Computed values

calcium pernitride (#139), B-for-N substitution, 1 out of 16 by PET-OMAD-S (machine-learned potential) -> substitution energy 0.46 eV
aurous bromide (#70), Te-for-Br substitution, +2% (110) epitaxial strain, dopant fraction 1/16 by PET-OMat-S (machine-learned potential) -> substitution energy 0.99 eV
LaCu2Ge2 (#139), Zn-for-Ge substitution, 1 out of 10 by DFT (PBE) -> substitution energy 0.73 eV
SnGe15 (#8), P-for-Ge substitution (site 9 of 15), 1 out of 30 by PET-OMat-S (machine-learned potential) -> substitution energy 0.22 eV
LaIrGe3 (#107), In-for-Ge substitution (5-fold site), 1 out of 15 by r2SCAN meta-GGA -> substitution energy 0.62 eV
Pb7S5Te2 (#2), Sb-for-Pb substitution (next to 5 S and 1 Te), 1 out of 14 by SevenNet-0 (machine-learned potential) -> substitution energy 0.77 eV
NbW2S6, Bi-for-S substitution (next to 1 Nb and 2 W) in a sheet, 1 out of 30 by DFT (PBEsol) -> substitution energy 2.30 eV
GeSi4 (#8), Al-for-Si substitution (site 1 of 8), 1 out of 24 by MACE-MPA-0 (machine-learned potential) -> substitution energy 0.48 eV
Ga2Al2SbAs3 (#5), Zn-for-Al substitution (next to 4 As), 1 out of 12 by MACE-MPA-0 (machine-learned potential) -> substitution energy 0.40 eV
In2GaSbAs2 (#156), Zn-for-Ga substitution, 1 out of 4 by DFT (PBE) -> substitution energy 0.53 eV
Si6CGe5 (#156), Al-for-Si substitution (site 6 of 6), 1 out of 18 by SevenNet-l3i5 (machine-learned potential) -> substitution energy 0.16 eV
Al4P3Sb (#160), Ge-for-Al substitution (site 4 of 4), 1 out of 16 by r2SCAN meta-GGA -> substitution energy 2.10 eV
tantalum(IV) selenide, Nb-for-Ta substitution in a sheet, 1 out of 12 by r2SCAN meta-GGA -> substitution energy -0.38 eV
montroydite (mercury oxide), P-for-O substitution, 1 out of 16 by r2SCAN+D3(BJ) -> substitution energy 2.08 eV
carborundum (#156), Mo-for-Si substitution (site 2 of 5), 1 out of 20 by DFT (PBEsol) (remark: doubtful) -> substitution energy 4.10 eV
Ca3PbF8 (#221), Cl-for-F substitution, 1 out of 16 by DFT (PBE) -> substitution energy 3.16 eV